gaseous Mg(OEt)2, name: diethoxomagnesium by ωB97M-V//ωB97X-D3(BJ) => E(cation, optimized) − E(cation, neutral geometry) -0.32 eV
first transition state in the aqueous cleavage of the B-O bond of B(OH)2-OSi(OH)3 (a cluster model of borosilicate glass) by HO2⁻ (keeping its O-O bond), 3 further explicit waters, etchant at 1 mol/L, associative path; at this point: B-O forms by B3LYP-D4/C-PCM => distance between the central B and the leaving O 1.391 Å, imag. freq. (abs. value) 158 cm⁻¹, incipient B–O bond length 2.247 Å, forming bond–leaving group bond angle 95 degrees
amorphous Al2O3 with 7.2 OH per nm², O atom (bonded to H and C; donating an H bond to O) of intact adsorbed HCOOH, coverage 0.90 per nm² by r2SCAN ΔSCF on r2SCAN+rVV10 geometries (remark: one small patch, and a learned potential made the glass; the surface is metastable, as it has a lower form; at best metastable, as a reacted form is lower) => initial-state O 1s chemical shift referenced to the substrate signal 2.72 eV
hcp Zn by HSE06 hybrid DFT (remark: not checked against measurements) => total Fermi surface area, summed over both spins 32.4 Å⁻², average Fermi velocity 17.7 ×10⁵ m/s, g(E_F), electronic density of states per atom at the Fermi level 0.175 states/(eV atom)
one adsorbed manganese atom at a step with a triangular microfacet (B type) on the (111) surface of copper by transition-state theory on RPBE with r2SCAN+rVV10's prefactor (remark: the same calculation in r2SCAN+rVV10 missed its lab check on barriers; the prefactor is assumed, and may be tenfold off; only a scale, as the barrier is under 3 kT) => frequency per pathway of exchange descent at the step edge at 400 °C 1.4e+11 s⁻¹
α-Ti, H hopping between interstitial positions, path: the lowest for long-range travel by DFT (PBEsol) (remark: a rival form or path lies close; this method missed its lab check) => pressure derivative of the migration barrier, dE_m/dP 1.8 Å^3, biaxial strain sensitivity of the activation energy for migration, (001) plane, tension positive -2 meV/%, minimum strain derivative of the migration barrier over orientations, uniaxial stress along [100] (tensile strain positive) -11 meV/%, (∂E_m/∂ε)_max over orientations, uniaxial stress along [100], tension positive 20 meV/%
amorphous InGaZnO₄ quenched at 270 K/ps, O atom (bonded to 2 In and 1 Zn; 3.73 Å from the defect) at an O vacancy (charge 0; the missing O was bonded to 2 In and 1 Zn; nearest metals Zn at 1.7 Å, In at 1.8 Å, In at 2.3 Å, Ga at 3.2 Å and Ga at 3.2 Å) by r2SCAN meta-GGA (remark: such values missed their lab check; a learned potential made the glass) => electric quadrupole coupling constant C_Q of the O-17 nucleus 3.59 MHz, EFG asymmetry parameter η 0.59
thermal ALD of MoSi2 on Si-terminated tetragonal MoSi2(112) from Mo(C6H6)2, then SiH3CH3, doses: 10 Pa for 2 s then 100 Pa for 10 s, with 5 s purges by a mean-field microkinetic model on rev-vdW-DF2 (worse than guessing on published processes) (remark: this model missed its lab check; the model has no sink for the precursor's carbon, so any that stays limits growth; saturation is unsure, as dense layers rebuild the surface; no growth of MoSi2, with solid SiC favoured; that may be false, as this functional puts deposition too far uphill; the lack of growth may be false, as a ligand can't leave in the model) => net areal density of Mo atoms added per cycle at 100 °C 0.00 atoms/nm², net areal density of Si atoms added per cycle at 100 °C 0.00 atoms/nm²
pair of neutral Ca and Rb atoms in vacuum, lowest electronic state found, head-on collision, vs. center-of-mass energy by scalar-relativistic PBE0 (remark: not checked against measurements) => distance of closest approach r_0 at E = 1 eV 2.900 Å, distance of closest approach r_0 at E = 3 eV 2.302 Å, distance of closest approach r_0 at E = 10 eV 1.817 Å, distance of closest approach r_0 at E = 30 eV 1.454 Å, distance of closest approach r_0 at E = 100 eV 1.096 Å, distance of closest approach r_0 at E = 300 eV 0.815 Å
zinc telluride (ZnTe) (F4̄3m, no. 216), F_Te by HSE06 hybrid DFT => nearest-neighbour F–Zn distance, charge state +1 2.00 Å, F off-site displacement, q = +1 0.83 Å, nearest-neighbour F–Zn distance, charge state -1 2.01 Å, F off-site displacement, q = -1 1.15 Å
Si-doped antipolar orthorhombic Pbca HfO₂ with 6.25% of the cation sites occupied by Si, coherent with the (111) plane of the polar phase at -2% biaxial strain, in its own most stable orientation, one SQS supercell (Hf₃₀Si₂O₆₄) by HSE06 on r2SCAN+rVV10 geometries (remark: not checked against measurements) => total energy difference with respect to the Pca2_1 ferroelectric film 9.2 meV per formula unit
Hf₀.₅Zr₀.₅O₂ (polar orthorhombic Pca2₁) doped with La on 6.25% of the cation sublattice and charge-balanced by vacancies on 1.56% of O sites, uniform switching through the tetragonal structure, (001) film, ε_biax = +1%, one quasirandom Hf₁₅Zr₁₅La₂O₆₃ cell by DFT (PBEsol) (remark: the same calculation in r2SCAN+rVV10 missed its lab check; the tetragonal structure is no minimum here, so the path may pass by others; real films switch at far lower fields) => forward-switching intrinsic E_c, from the steepest gradient of the energy–polarization path 10.3 MV/cm, intrinsic coercive field from max. dE/dP along the path, backward switching 6.3 MV/cm
t-HfO₂ (101) slab in vacuum (P42/nmc, 5 cation layers), indices based on a 3.6 × 3.6 × 5.2 Å unit cell, 1×2 in-plane supercell, no adsorbates by one-shot HSE06 on r2SCAN+rVV10 orbitals and geometries (remark: this method missed its lab check; it may have no barrier to the lower form; only metastable; the k-mesh can miss a band edge) => ionization energy (IE) from the bulk VBM to the mean vacuum level of the two faces 8.32 eV
Si at the coincidence interface of Cu(111) with β-Si3N4(0001), one solute atom per 0.50 nm², matched at 9:1 surface cells, rotated by 0°, Si3N4 strained by -0.3% and -0.3% by RPBE (remark: not checked against measurements; an idealized interface, with no sites tried inside the Si3N4) => lowest segregation energy, referenced to a substitutional site in bulk Cu (negative values favour segregation) -0.35 eV
the gas-phase dissociative ionization e⁻ + Al(NEtMe2) → Al⁺ + NEtMe2 + 2 e⁻ by B2GP-PLYP-D3(BJ)//ωB97X-D3(BJ) (remark: not checked against measurements) => 0 K thermochemical threshold energy 6.55 eV
Ru (0001), bare, full inhibitor layer of acetylacetone (enol) (bound by Hacac → C5H7O2* + ½ H2), 1.57 nm² surface unit cell, packing density 2.5 molecules/nm² by rev-vdW-DF2//r2SCAN+rVV10 (remark: r2SCAN+rVV10 missed its lab check on layers' densities and losses) => average ΔE of reaction per molecule -1.54 eV, ΔE for re-adding the most weakly bound molecule to the layer -0.87 eV
elementary step AlCl* → Al* + Cl* on the Al-terminated (100) surface of RuAl by optB88-vdW//rev-vdW-DF2 (remark: the same calculation in rev-vdW-DF2 missed its lab check) => E_a from the adsorbed reactant 0.18 eV, energy of the activated complex relative to the reactant in the gas phase -1.26 eV
Ta adatom on a free-standing 1H-WS₂ monolayer with a nearest-neighbour S divacancy in the top layer by r2SCAN+rVV10 (remark: this method missed its lab check; the highest hop lies on one face, not in the crossing) => ΔE_TS for atom permeation, referenced to the gas-phase atom -2.27 eV, transition-state energy for passing through the sheet, relative to bulk Ta 6.04 eV, transition-state energy of through-layer migration, adatom on the pristine layer as reference 0.09 eV
(0001) face of hexagonal-phase La₂O₃ after hydroxylation, with OH at an areal density of 10.0 nm⁻², C atom (in C6H16HfN2; bonded to 2 H, N and C; one of 2 alike) of the adsorbed product of the step O-H* + O-Hf(NEtMe)3* → (O)2Hf(NEtMe)2* + HNEtMe (earlier: Hf(NEtMe)4 binds at O-H and loses NEtMe as HNEtMe), adsorbate coverage of 0.83 per nm² by HSE06 ΔSCF on r2SCAN+rVV10 geometries (remark: not checked against measurements; one of several forms of this termination; the surface is metastable, as it has a lower form; the product may have lower forms; a little less sure, as it converged slowly) => C 1s binding energy shift relative to C bonded to 2 H, N and C in gas-phase Hf(NEtMe)4 -1.64 eV
the reaction SiCl2N(C(CH3)(NCH3))(CH3)* → SiClN(C(CH3)(NCH3))(CH3)* + Cl* on Ni-terminated δ-Ni2Si(100) (axes b < a < c) by rev-vdW-DF2 (remark: not checked against measurements) => reaction energy for separately adsorbed reactants and products -0.29 eV
zinc-blende InP (F-43m), Bi on In's site, neutral, 1e20 defects/cm³ by PBEsol (partly with r2SCAN force constants) + T-matrix and Boltzmann transport (remark: the same calculation in r2SCAN missed its lab check; from a small supercell, whose images affect the defect strongly) => ⟨τ_ph-def⁻¹⟩ at 0.5 THz 0.36 ns⁻¹, ⟨τ_ph-def⁻¹⟩ at 1 THz 14 ns⁻¹, ⟨τ_ph-def⁻¹⟩ at 1.5 THz 130 ns⁻¹, ⟨τ_ph-def⁻¹⟩ at 2 THz 42 ns⁻¹, ⟨τ_ph-def⁻¹⟩ at 3 THz 4.9 ns⁻¹
bare (111)-oriented rhodium surface, C atom (bonded to H, 2 C and Mg; one of 5 alike) of intact adsorbed MgCp2, adsorbate coverage of 1.01 per nm² by PBEsol ΔSCF on r2SCAN+rVV10 geometries (remark: its lab check passed, but had no case like this; partly dissociated, with a bond stretched by over 18%; at best metastable, as a reacted form is lower; a charge-transfer final state, so the main line may lie higher) => C 1s XPS peak position on a Fermi-referenced binding-energy scale calibrated with one measured line 284.38 eV
freestanding 6-cation-layer (2̄01) slab cleaved from bulk C2/m β-Ga₂O₃, indexed with a = 12.2 Å, b = 3.0 Å, c = 5.8 Å, (2×1) slab, each surface with 4 adsorbed H₂O per 45 Å² by r2SCAN+rVV10 (remark: not checked against measurements; some molecules are loosely bound and turn easily; sensitive to the arrangement of H) => magnitude of the vacuum potential step across the slab 0.01 eV, ionisation potential shift relative to the clean slab (measured from the bulk valence band maximum, averaged over the two faces) -1.21 eV
reaction Ru(C6H6)* → Ru* + C6H6* on Ru/Si-terminated CsCl-type RuSi(110) by harmonic transition-state theory on r2SCAN+rVV10//rev-vdW-DF2 (remark: the same calculation in rev-vdW-DF2 missed its lab check on barriers; only an estimate, as no saddle converged) => log10 of the forward rate constant in s⁻¹ at 200 °C -6.2, log10 of the forward rate constant in s⁻¹ at 300 °C -2.8, log10 of the forward rate constant in s⁻¹ at 400 °C -0.3, common logarithm of the rate constant of the back reaction in s⁻¹ per site, at 300 °C and unit coverages 12.0